First-principles data

trigonal TiW (P3m1, #156) by GGA-PBEsol -> E_f 0.28 eV per atom
α′-Ag3In (Pm-3m, #221), +1.5% equibiaxial strain in (110), other strain components zero by GGA-PBEsol -> lowest optical phonon frequency at Γ (imaginary shown as negative) 87.90 1/cm
monoclinic NaCrP2S7 (C2, #5), (001) in-plane biaxial strain of -1.2% by PBE0 -> largest single-site spin moment (m_max) 2.985 Bohr magnetons
BC2N (Pmm2), +4.5% uniaxial strain along [010] by GW (G₀W₀@PBE) -> calculated minimum direct energy gap 2.567 eV
cubic Ca3PbSe (Pm-3m, #221), pressurized to 1 GPa by PET-OMAD-S (machine-learned potential) -> atomic volume 31.2 Å^3/atom
trigonal PbGe2SnTe5 (P3m1, #156) by rev-vdW-DF2 -> atomic volume 30.3 Å^3/atom
trigonal Al3As2Sb (P3m1, #156), -1.5% uniaxial deformation along [0001] by PET-MAD-S 1.6 (machine-learned potential) -> atomic volume 24.8 Å^3/atom
BeCdNCl (P3m1), at 20 GPa by HSE06@PBE -> calculated band gap 1.68 eV
tetragonal SrVSb2 (I4/mmm, #139), (110) in-plane biaxial strain of -0.5% by GGA-PBEsol -> net magnetic moment μ 0.00 μB/atom
orthorhombic MnFe2Pd3Ni6 (Pmm2, #25) by GGA-PBE -> electronic DOS in a window of about ±0.4 eV centered on the Fermi energy 0.781 states/eV per atom, spin polarization near the Fermi level -42.79 %, largest single-site spin moment (m_max) 3.490 Bohr magnetons
cubic MnCrTi2 (Fm-3m, #225) by LDA -> calculated band gap 0.00 eV
HfZrO4 (P-4m2), +0.8% biaxial strain in the (110) plane by PET-OMAD-S (machine-learned potential) -> ΔE vs. the undeformed cell 1.767 meV per atom, mean biaxial stress (tension positive) 3.124 GPa
rhombohedral Sc4Al3N7 (R-3m, #166) by MACE-MPA-0+D3(BJ) (machine-learned potential) -> atomic volume 10.0 Å^3/atom
zinc-blende GaN, +2.25% uniaxial deformation along [001] by LDA -> harmonic average of the effective mass of holes over crystal directions 0.330 m₀ [observed: unstrained GaN (wurtzite, P63mc): hole mass 0.8 m_e]
orthorhombic ordered CrSe0.5Te0.5 (Pmn2_1, #31) by MACE-MPA-0 (machine-learned potential) -> lowest optical phonon frequency at Γ (imaginary shown as negative) 33.91 1/cm
ordered Ge2PBr0.5Cl0.5, sheet, uniaxial strain of +3% in the sheet plane, transverse to the shortest primitive vector by LDA -> electron band mass 0.55 m₀